Calculated properties

According to r²SCAN, RbPdCr2O8 (P-3, No. 147) has an average volume per atom of 15 Å^3/atom.
At the r²SCAN level, ScMg15 (P-6m2, No. 187) shows a d_NN(Mg–Mg) of 3.14 Å and a distance between the nearest scandium and magnesium atoms of 3.15 Å.
At the r²SCAN+rVV10 level, LaCu2Sb2O4S2 (I4/mmm, No. 139) shows a width of the energy range where the principal components of Re ε differ in sign of 0.52 eV and an absorptive part ε_2 of the interband dielectric function averaged from 800 to 2500 nm of 1.7.
According to r²SCAN, Rb2W2O3(O2)4·3H2O (P-1, No. 2) has a K/G of 2.41, a longitudinal sound velocity of 2.96 km s⁻¹, a transverse acoustic velocity of 1.53 km s⁻¹, a Debye sound velocity v_D of 1.71 km s⁻¹, a Debye temperature θ_D of 221 K and a minimum lattice thermal conductivity κ_min of 0.63 W/(m·K).